| Crystal | Space group | System | Theory | Remark | Result |
|---|---|---|---|---|---|
| Hf4CN2 | I4/mmm, tetragonal | - | r2SCAN+rVV10 | - | mean density of states in a window of roughly ±0.2 eV centred on EF 0.434 states/eV per atom |
| Ni3Co4NbSi4 | Pm, monoclinic | - | GGA-PBEsol | - | theoretical density 7.608 g/cc; average nearest-neighbor distance ⟨dNN⟩ 2.316 Å; lattice parameter a 5.027 Å; cell parameter along the b axis 3.653 Å; c-axis length 7.352 Å; conventional-cell β 94.19 deg |
| CdY2S4 thiospinel | - | under 0.5 GPa | r2SCAN+D3(BJ)-ATM | without LO-TO splitting | ω_max(Γ) 344 cm⁻¹ |
| Co3GeSi4 | R3, rhombohedral | - | GFN1-xTB (tight binding) | without LO-TO splitting | ω_max(Γ) 363 cm⁻¹ |
| ordered ScIn0.5Ga0.5S3 | R3, rhombohedral | - | vdW-DF-cx | - | volume per atom 21 A^3/atom |
| ordered GaTe0.25Se0.5S0.25 | P3m1, trigonal | uniaxially strained by -0.5% along [11-20] | SevenNet-l3i5+D3(BJ) (machine-learned potential) | - | volume per atom 25 A^3/atom |
| Ni2LuB2C | I4/mmm, tetragonal | +1% (110) biaxial strain | r²SCAN | - | mean density of states in a window of roughly ±0.2 eV centred on EF 0.479 states/eV per atom; E(ε) − E(0) 2.543 meV atom⁻¹; mean in-plane normal stress in the tension-positive convention 4.153 GPa |
| Ga3As2Sb | P3m1, trigonal | - | GGA-PBE | - | lattice parameter a 4.181 Å; c-axis length 20.48 Å; theoretical density 5.150 g/cc; average nearest-neighbor distance ⟨dNN⟩ 2.518 Å; smallest first-neighbour distance of antimony 2.613 Å; distance from Sb to its farthest first-shell neighbor 2.687 Å |